Relaxed structures from a DFT study of GaMe3 adsorbed on GaAs(110), with one OH on each top Ga and one H on each top As

They can include metastable forms and reference structures, such as a clean host or a free molecule. Learned potentials proposed many of the starting structures, and made any amorphous part.

A slab (As30C3Ga31H33O12), relaxed in r2SCAN+rVV10 with the first 42 atoms held:
109
Lattice="11.9803 0 0 0 11.2952 0 0 0 33" pbc="T T F"
H 0.693 4.458 5.005
H 4.683 4.457 5.003
H 8.671 4.458 5
H 0.688 10.106 5.002
H 4.677 10.106 5
H 8.676 10.107 5.001
O 3.862 4.509 5.504
O 7.853 4.507 5.505
O 11.853 4.505 5.507
O 3.858 10.156 5.505
O 7.857 10.155 5.505
O 11.848 10.156 5.504
H 2.028 2.266 5.864
H 6.022 2.264 5.863
H 10.014 2.266 5.864
H 2.027 7.912 5.863
H 6.022 7.912 5.863
H 10.016 7.911 5.863
Ga 0.007 5.607 6.942
Ga 4 5.609 6.94
Ga 7.993 5.608 6.941
Ga 0.006 11.257 6.94
Ga 3.999 11.257 6.94
Ga 7.994 11.256 6.94
As 2.003 1.36 7.065
As 5.997 1.359 7.064
As 9.991 1.36 7.066
As 2.004 7.007 7.065
As 5.997 7.007 7.065
As 9.991 7.006 7.065
Ga 1.995 2.848 9.015
Ga 5.989 2.847 9.014
Ga 9.982 2.848 9.015
As 0 4.254 8.992
As 3.993 4.253 8.988
As 7.986 4.253 8.988
Ga 1.995 8.495 9.015
Ga 5.989 8.495 9.014
Ga 9.983 8.493 9.014
As -0.001 9.901 8.988
As 3.993 9.901 8.988
As 7.987 9.9 8.988
Ga 3.996 0.002 10.996
Ga 11.973 0.007 10.984
As 1.996 1.412 11.003
As 5.993 1.413 10.975
As 9.979 1.417 10.998
Ga 0.004 5.631 11.013
Ga 3.976 5.657 10.988
Ga 7.999 5.673 10.973
As 1.989 7.074 10.995
As 5.984 7.063 10.999
As 9.998 7.067 10.996
Ga 7.989 11.288 10.998
Ga 5.991 2.929 12.878
Ga 1.999 2.803 13.016
Ga 9.979 2.826 12.995
As 0.005 4.227 13.026
As 3.965 4.265 12.99
As 8.01 4.272 12.957
Ga 1.993 8.525 12.961
Ga 5.983 8.467 13.002
Ga 9.99 8.465 13.001
As 4.008 9.91 13.015
As 7.986 9.874 13.001
As 11.966 9.902 12.977
As 6.026 1.498 14.809
As 1.999 7.054 14.895
Ga 4.1 0.041 15.017
As 2.003 1.292 14.993
As 9.982 1.331 14.959
Ga 8.005 5.562 15.027
As 5.991 6.955 14.951
As 10.002 6.971 14.959
Ga 7.932 11.29 14.991
Ga 0.049 5.6 15.072
Ga 3.951 5.609 15.052
Ga 11.964 11.181 15.056
H 6.072 2.385 16.02
H 9.969 2.254 16.147
H 1.998 7.945 16.107
H 10.007 7.899 16.143
H 2.009 2.226 16.172
H 6.011 7.849 16.161
O 7.931 4.311 16.342
O 11.777 9.915 16.33
O 7.435 10.149 16.343
O 0.144 4.497 16.5
O 3.563 4.542 16.468
H 5.511 10.157 16.48
O 4.537 10.288 16.489
H 1.044 4.486 16.852
H 4.318 4.225 16.976
H 0.289 10.108 17.139
H 8.351 4.589 17.162
H 7.836 10.325 17.2
H 4.115 2.063 17.633
H 1.64 0.048 17.966
H 1.976 9.583 18.007
H 5.729 1.663 18.257
C 4.656 1.517 18.413
C 2.184 10.546 18.483
Ga 4.139 10.893 18.453
H 5.111 8.58 19.041
H 6.383 9.802 19.169
H 4.398 1.987 19.366
C 5.325 9.603 19.362
H 1.802 10.5 19.506
H 5.187 9.639 20.446

A slab (As30C3Ga31H33O12), relaxed in r2SCAN+rVV10 with the first 42 atoms held:
109
Lattice="11.9803 0 0 0 11.2952 0 0 0 33" pbc="T T F"
H 0.693 4.458 5.005
H 4.683 4.457 5.003
H 8.671 4.458 5
H 0.688 10.106 5.002
H 4.677 10.106 5
H 8.676 10.107 5.001
O 3.862 4.509 5.504
O 7.853 4.507 5.505
O 11.853 4.505 5.507
O 3.858 10.156 5.505
O 7.857 10.155 5.505
O 11.848 10.156 5.504
H 2.028 2.266 5.864
H 6.022 2.264 5.863
H 10.014 2.266 5.864
H 2.027 7.912 5.863
H 6.022 7.912 5.863
H 10.016 7.911 5.863
Ga 0.007 5.607 6.942
Ga 4 5.609 6.94
Ga 7.993 5.608 6.941
Ga 0.006 11.257 6.94
Ga 3.999 11.257 6.94
Ga 7.994 11.256 6.94
As 2.003 1.36 7.065
As 5.997 1.359 7.064
As 9.991 1.36 7.066
As 2.004 7.007 7.065
As 5.997 7.007 7.065
As 9.991 7.006 7.065
Ga 1.995 2.848 9.015
Ga 5.989 2.847 9.014
Ga 9.982 2.848 9.015
As 0 4.254 8.992
As 3.993 4.253 8.988
As 7.986 4.253 8.988
Ga 1.995 8.495 9.015
Ga 5.989 8.495 9.014
Ga 9.983 8.493 9.014
As -0.001 9.901 8.988
As 3.993 9.901 8.988
As 7.987 9.9 8.988
Ga 4.005 0.015 10.979
Ga 11.964 0.01 10.988
As 1.995 1.411 10.993
As 6.001 1.419 10.993
As 9.973 1.42 10.992
Ga 0.002 5.649 10.996
Ga 3.99 5.651 10.993
Ga 7.985 5.657 10.981
As 1.994 7.07 10.988
As 5.988 7.064 10.997
As 9.986 7.062 11.002
Ga 7.989 11.275 11.01
Ga 1.996 8.573 12.911
Ga 1.997 2.813 12.993
Ga 5.99 2.85 12.972
Ga 9.974 2.852 12.971
As 0.01 4.241 12.997
As 3.982 4.245 12.996
As 7.983 4.257 12.972
Ga 5.984 8.47 12.997
Ga 9.992 8.452 13.014
As 4.019 9.917 12.972
As 7.992 9.871 13.025
As 11.952 9.915 12.994
As 2.02 1.306 14.934
As 6.002 1.379 14.92
As 9.986 1.38 14.919
As 2.013 7.138 14.851
Ga 7.984 5.537 15.048
Ga 0.109 5.636 15.009
Ga 3.933 5.644 15
As 10.011 6.932 14.987
As 5.992 6.969 14.959
Ga 4.04 11.231 15.04
Ga 7.993 11.271 15.049
Ga 11.973 11.246 15.052
H 2.044 2.206 16.133
H 6.022 2.294 16.114
H 9.944 2.306 16.105
H 5.994 7.889 16.149
H 2.002 8.018 16.07
H 10.045 7.858 16.173
O 7.881 4.272 16.333
O 3.466 4.479 16.343
H 1.591 4.447 16.37
O 0.607 4.483 16.383
O 11.811 10.046 16.404
O 4.07 10.058 16.419
O 7.845 10.181 16.493
H 8.677 10.096 16.971
H 4.865 10.159 16.955
H 8.325 4.526 17.152
H 3.649 4.802 17.233
H 0.153 10.4 17.24
H 11.712 1.642 17.596
H 10.096 5.498 17.707
H 1.337 1.734 18.348
C 0.306 2.091 18.412
Ga 0.173 4.077 18.378
H 9.58 4.009 18.545
C 10.317 4.818 18.537
H 1.832 6.046 18.679
H 2.6 4.523 19.182
C 1.667 5.095 19.195
H 11.867 1.713 19.349
H 10.193 5.388 19.46
H 1.459 5.332 20.241

A slab (As30C3Ga31H33O12), relaxed in r2SCAN+rVV10 with the first 42 atoms held:
109
Lattice="11.9803 0 0 0 11.2952 0 0 0 33" pbc="T T F"
H 0.693 4.458 5.005
H 4.683 4.457 5.003
H 8.671 4.458 5
H 0.688 10.106 5.002
H 4.677 10.106 5
H 8.676 10.107 5.001
O 3.862 4.509 5.504
O 7.853 4.507 5.505
O 11.853 4.505 5.507
O 3.858 10.156 5.505
O 7.857 10.155 5.505
O 11.848 10.156 5.504
H 2.028 2.266 5.864
H 6.022 2.264 5.863
H 10.014 2.266 5.864
H 2.027 7.912 5.863
H 6.022 7.912 5.863
H 10.016 7.911 5.863
Ga 0.007 5.607 6.942
Ga 4 5.609 6.94
Ga 7.993 5.608 6.941
Ga 0.006 11.257 6.94
Ga 3.999 11.257 6.94
Ga 7.994 11.256 6.94
As 2.003 1.36 7.065
As 5.997 1.359 7.064
As 9.991 1.36 7.066
As 2.004 7.007 7.065
As 5.997 7.007 7.065
As 9.991 7.006 7.065
Ga 1.995 2.848 9.015
Ga 5.989 2.847 9.014
Ga 9.982 2.848 9.015
As 0 4.254 8.992
As 3.993 4.253 8.988
As 7.986 4.253 8.988
Ga 1.995 8.495 9.015
Ga 5.989 8.495 9.014
Ga 9.983 8.493 9.014
As -0.001 9.901 8.988
As 3.993 9.901 8.988
As 7.987 9.9 8.988
Ga 7.981 0.003 10.992
Ga 11.978 0.006 10.986
As 1.999 1.41 10.992
As 5.988 1.42 10.986
As 9.98 1.414 11.001
Ga 11.979 5.633 11.011
Ga 3.981 5.664 10.981
Ga 8 5.661 10.983
As 1.987 7.069 10.993
As 5.991 7.062 10.999
As 9.993 7.07 10.993
Ga 3.996 11.291 10.996
Ga 5.996 2.924 12.907
Ga 2.001 2.815 12.988
Ga 9.978 2.812 13.008
As 11.979 4.224 13.021
As 3.97 4.262 12.971
As 8.016 4.271 12.981
Ga 1.989 8.488 12.982
Ga 5.986 8.462 13.006
Ga 9.982 8.507 12.968
As 0.002 9.902 12.983
As 3.998 9.891 13.007
As 7.971 9.894 12.995
As 6.013 1.494 14.85
As 1.999 7.002 14.925
As 9.993 7.037 14.911
Ga 4.082 0.029 14.997
As 2.019 1.328 14.959
As 9.988 1.299 14.974
Ga 3.979 5.57 15.034
Ga 11.972 5.618 15.048
As 5.999 6.945 14.952
Ga 7.919 11.277 15.009
Ga 8.035 5.591 15.052
Ga 0.027 11.193 15.055
H 2.052 2.266 16.132
H 5.997 2.376 16.068
H 1.985 7.922 16.113
H 10.018 7.945 16.111
H 9.99 2.225 16.161
H 6.007 7.836 16.163
O 7.438 10.095 16.327
O 3.838 4.333 16.358
O 0.042 9.926 16.352
H 5.478 10.098 16.424
O 4.502 10.198 16.414
O 8.091 4.446 16.452
O 11.745 4.521 16.477
H 8.945 4.486 16.897
H 0.552 4.447 17.026
H 4.18 4.636 17.205
H 0.395 10.231 17.194
H 7.616 10.389 17.228
H 1.825 0.386 17.934
H 3.696 7.667 18.005
H 3.253 1.398 18.163
H 2.088 8.357 18.271
Ga 3.939 10.199 18.42
C 2.75 0.49 18.51
C 3.132 8.397 18.593
H 6.232 0.052 18.802
H 6.406 9.58 18.951
C 5.76 10.433 19.178
H 2.456 0.664 19.549
H 3.163 8.065 19.635
H 5.723 10.521 20.267

A slab (As30C3Ga31H33O12), relaxed in r2SCAN+rVV10 with the first 42 atoms held:
109
Lattice="11.9803 0 0 0 11.2952 0 0 0 33" pbc="T T F"
H 0.693 4.458 5.005
H 4.683 4.457 5.003
H 8.671 4.458 5
H 0.688 10.106 5.002
H 4.677 10.106 5
H 8.676 10.107 5.001
O 3.862 4.509 5.504
O 7.853 4.507 5.505
O 11.853 4.505 5.507
O 3.858 10.156 5.505
O 7.857 10.155 5.505
O 11.848 10.156 5.504
H 2.028 2.266 5.864
H 6.022 2.264 5.863
H 10.014 2.266 5.864
H 2.027 7.912 5.863
H 6.022 7.912 5.863
H 10.016 7.911 5.863
Ga 0.007 5.607 6.942
Ga 4 5.609 6.94
Ga 7.993 5.608 6.941
Ga 0.006 11.257 6.94
Ga 3.999 11.257 6.94
Ga 7.994 11.256 6.94
As 2.003 1.36 7.065
As 5.997 1.359 7.064
As 9.991 1.36 7.066
As 2.004 7.007 7.065
As 5.997 7.007 7.065
As 9.991 7.006 7.065
Ga 1.995 2.848 9.015
Ga 5.989 2.847 9.014
Ga 9.982 2.848 9.015
As 0 4.254 8.992
As 3.993 4.253 8.988
As 7.986 4.253 8.988
Ga 1.995 8.495 9.015
Ga 5.989 8.495 9.014
Ga 9.983 8.493 9.014
As -0.001 9.901 8.988
As 3.993 9.901 8.988
As 7.987 9.9 8.988
Ga 7.982 0.002 10.992
Ga 11.978 0.005 10.987
As 1.998 1.409 10.992
As 5.989 1.419 10.986
As 9.981 1.413 11.001
Ga 11.979 5.633 11.011
Ga 3.981 5.665 10.98
Ga 8.001 5.661 10.983
As 1.987 7.069 10.994
As 5.991 7.063 10.999
As 9.993 7.071 10.994
Ga 3.996 11.291 10.996
Ga 5.996 2.923 12.906
Ga 2.001 2.817 12.984
Ga 9.978 2.81 13.008
As 11.978 4.224 13.019
As 3.97 4.263 12.969
As 8.016 4.27 12.981
Ga 1.99 8.488 12.982
Ga 5.986 8.464 13.004
Ga 9.982 8.504 12.972
As 0.001 9.901 12.986
As 3.998 9.893 13.007
As 7.972 9.894 12.996
As 6.014 1.494 14.85
As 6 6.947 14.949
As 2.002 7.002 14.925
As 9.997 7.031 14.915
Ga 4.08 0.033 14.996
As 2.019 1.334 14.956
As 9.988 1.298 14.975
Ga -0.001 5.613 15.048
Ga 3.983 5.569 15.033
Ga 7.919 11.276 15.01
Ga 8.033 5.591 15.051
Ga 0.031 11.196 15.055
H 2.05 2.272 16.129
H 6 2.377 16.066
H 1.987 7.918 16.115
H 10.019 7.939 16.115
H 9.99 2.225 16.16
H 6.008 7.838 16.16
O 7.436 10.093 16.327
O 3.845 4.333 16.358
O 0.056 9.936 16.358
H 5.466 10.098 16.431
O 4.491 10.203 16.418
O 8.068 4.445 16.452
O 11.772 4.506 16.473
H 8.912 4.487 16.915
H 0.574 4.462 17.032
H 4.219 4.624 17.195
H 0.433 10.24 17.189
H 7.617 10.384 17.228
H 1.822 0.449 17.962
H 3.645 7.696 18.044
H 3.279 1.435 18.12
H 2.044 8.423 18.253
Ga 3.925 10.231 18.423
C 2.768 0.547 18.504
C 3.079 8.447 18.605
H 6.234 0.049 18.804
H 6.383 9.574 18.948
C 5.75 10.436 19.179
H 2.512 0.752 19.548
H 3.073 8.131 19.652
H 5.716 10.521 20.268

A slab (As30C3Ga31H33O12), relaxed in r2SCAN+rVV10 with the first 42 atoms held:
109
Lattice="11.9803 0 0 0 11.2952 0 0 0 33" pbc="T T F"
H 0.693 4.458 5.005
H 4.683 4.457 5.003
H 8.671 4.458 5
H 0.688 10.106 5.002
H 4.677 10.106 5
H 8.676 10.107 5.001
O 3.862 4.509 5.504
O 7.853 4.507 5.505
O 11.853 4.505 5.507
O 3.858 10.156 5.505
O 7.857 10.155 5.505
O 11.848 10.156 5.504
H 2.028 2.266 5.864
H 6.022 2.264 5.863
H 10.014 2.266 5.864
H 2.027 7.912 5.863
H 6.022 7.912 5.863
H 10.016 7.911 5.863
Ga 0.007 5.607 6.942
Ga 4 5.609 6.94
Ga 7.993 5.608 6.941
Ga 0.006 11.257 6.94
Ga 3.999 11.257 6.94
Ga 7.994 11.256 6.94
As 2.003 1.36 7.065
As 5.997 1.359 7.064
As 9.991 1.36 7.066
As 2.004 7.007 7.065
As 5.997 7.007 7.065
As 9.991 7.006 7.065
Ga 1.995 2.848 9.015
Ga 5.989 2.847 9.014
Ga 9.982 2.848 9.015
As 0 4.254 8.992
As 3.993 4.253 8.988
As 7.986 4.253 8.988
Ga 1.995 8.495 9.015
Ga 5.989 8.495 9.014
Ga 9.983 8.493 9.014
As -0.001 9.901 8.988
As 3.993 9.901 8.988
As 7.987 9.9 8.988
Ga 3.997 0.005 10.99
As 1.991 1.409 10.981
As 5.997 1.407 10.998
As 9.979 1.4 10.989
Ga 7.999 5.639 11.002
Ga 4.01 5.681 10.97
Ga 11.95 5.675 10.975
As 1.991 7.064 10.989
As 6.009 7.077 10.995
As 9.969 7.09 11.01
Ga 7.988 11.272 11.015
Ga 11.972 11.281 11.005
Ga 1.989 2.968 12.852
Ga 5.995 2.84 12.975
Ga 9.992 2.845 12.95
As 7.992 4.244 13.012
As 4.022 4.281 12.958
As 11.948 4.293 12.967
Ga 1.993 8.47 12.987
Ga 6.007 8.489 12.992
As 3.99 9.879 12.992
As 8.01 9.884 13.04
As 11.959 9.853 13.008
Ga 9.965 8.375 13.109
As 2.014 1.53 14.791
Ga 0.081 0.088 14.898
As 5.976 1.33 14.934
As 9.98 1.351 14.922
As 1.944 6.94 14.904
As 6.02 6.949 14.905
Ga 3.898 0.021 14.963
Ga 3.981 5.601 15.022
Ga 8.133 5.636 15.046
Ga 11.806 5.642 15.026
Ga 7.977 11.217 15.101
As 9.97 7.184 15.213
H 2.01 2.363 16.042
H 5.967 2.237 16.137
H 10.068 2.273 16.111
H 1.976 7.846 16.112
H 5.989 7.855 16.116
O 7.914 4.478 16.444
O 11.791 4.482 16.438
O 3.325 10.358 16.445
O 3.873 4.518 16.477
O 0.581 10.515 16.537
H 3.786 9.525 16.578
H 1.56 10.361 16.6
H 8.834 9.466 16.689
H 0.687 4.354 16.813
C 8.071 10.239 16.822
H 4.737 4.379 16.878
H 8.71 4.451 16.986
H 10.972 8.18 17.145
H 0 9.781 17.081
H 7.129 9.767 17.102
H 8.351 10.972 17.585
O 11.221 8.892 17.765
H 8.507 7.231 18.323
Ga 9.829 9.301 18.919
H 10.618 0.406 18.953
C 8.669 7.783 19.251
H 7.705 8.095 19.654
C 10.196 11.034 19.707
H 9.139 7.107 19.969
H 9.303 0.198 20.13
H 10.934 10.927 20.505
